Crystal, Symmetry, Method, Bulk modulus B [GPa]
Mo7Cr8BiF48, R-3, r2SCAN+U, 31
TaHf5N6, C2/m, DFT-r2SCAN, 291
ScAgSe2, R3m, r2SCAN+rVV10, 66
BaPtAl6, Imm2, DFT-r2SCAN, 74
SnBa3N, P63/mmc, DFT-r2SCAN, 24
AlGaCu2O4, P2/m, DFT-r2SCAN, 182
Bi3CuTi5, P63/mcm, r2SCAN+rVV10, 117
Pd2Sb, I4/mmm, DFT-r2SCAN, 140
NiCoU, Imma, DFT-r2SCAN, 146
Sn3Sr14As12, R3, DFT-r2SCAN, 40
Sn5Ac, P6/mmm, DFT-r2SCAN, 52
Fe31Si, Fm-3m, DFT-r2SCAN, 182
Al2Fe3Mn4, P-1, DFT-r2SCAN, 103
HfCuGeAs, P4/nmm, r2SCAN+rVV10, 134
Pr3P2, R-3m, r2SCAN+D4, 53
OsPbBa2O6, C2/m, DFT-r2SCAN, 106